{"compound": "orthorhombic Cu2ZnGeSe2S2", "space_group": "Pmn2_1", "method": "HSE06+D3", "V/N [Å³ per atom]": 19.6}
{"compound": "SrGeSe2", "space_group": "Pmc21", "method": "TASK", "computed offset of the lowest direct gap above the band gap from the TASK meta-GGA [eV]": 0.00}
{"compound": "orthorhombic ScAlN2", "space_group": "Pmc2_1", "method": "Boltzmann equation in the hybrid HSE06", "coherence fraction κ_C/κ_L at room temperature (HSE06, BTE) [%]": 0.32, "highest-to-lowest directional ratio of lattice thermal conductivity κ_l at room temperature obtained by solving the BTE with HSE06": 1.53, "HSE06 Boltzmann-transport lattice thermal conductivity κ_l along the poorest-conducting direction at room temperature [W/mK]": 40.23, "average phonon linewidth as a percentage of frequency at room temperature from a BTE calculation at the HSE06 level [%]": 0.55, "average lattice thermal conductivity at room temperature (HSE06) [W/mK]": 53.5}
{"compound": "cubic PdAs2", "space_group": "Pa-3", "method": "anisotropic Eliashberg theory in PBEsol", "T_c (aniso. Eliashberg) [K]": 0.0}
{"compound": "tetragonal Zr4CuP (201) surface", "space_group": "P4/mcc", "method": "r²SCAN", "surface energy σ [J/m2]": 1.92}
{"compound": "tetragonal Zn2GeSiAs4", "space_group": "I-4", "method": "HSE", "computed direct band gap [eV]": 1.52}
{"compound": "tetragonal HfMn3Pd12", "space_group": "P4/mmm", "method": "r²SCAN", "remark": "the magnetic order is undecided", "magnetic moment per atom [μ_B/atom]": 0.00}
{"compound": "Ta2BS", "space_group": "P63/mmc", "method": "r2SCAN, from the Fermi surface", "mean plasma frequency [eV]": 5.30}
{"compound": "orthorhombic Dy2BC", "space_group": "Cmcm", "system": "spin-orbit: if heavy", "method": "r²SCAN", "logarithmic average phonon frequency ω_log [meV]": 19.1, "r2SCAN London penetration depth λ_L in the clean limit, including any SOC correction [nm]": 86, "r2SCAN superconducting coherence length in the clean limit, including any spin-orbit correction [nm]": 14, "superconducting gap variation across the Fermi surface (r2SCAN, SOC-corrected where applicable) [%]": 61, "λ × mean-squared phonon energy from r2SCAN (SOC correction included, if any) [meV²]": 1165}
{"compound": "Fe4Ni15Al", "space_group": "P4/mmm", "system": "(101) surface", "method": "r²SCAN", "surface energy σ [J/m2]": 2.75}
{"compound": "orthorhombic Y2GaGe2", "space_group": "Immm", "method": "optB86b-vdW", "density [g/cc]": 6.12, "formation energy with respect to competing phases [meV/atom]": 39, "total DOS at the Fermi energy [per eV per atom]": 0.49}
{"compound": "monoclinic Mg2ZnTe3", "space_group": "Cc", "method": "Boltzmann equation in the hybrid HSE06", "highest-to-lowest directional ratio of lattice thermal conductivity κ_l at room temperature obtained by solving the BTE with HSE06": 1.12, "HSE06 Boltzmann-transport lattice thermal conductivity κ_l along the poorest-conducting direction at room temperature [W/mK]": 10.19, "average frequency-normalised phonon broadening at room temperature at the HSE06 level [%]": 0.9, "direction-averaged lattice thermal conductivity κ_lat at room temperature from the HSE06 phonon BTE [W/mK]": 10.67}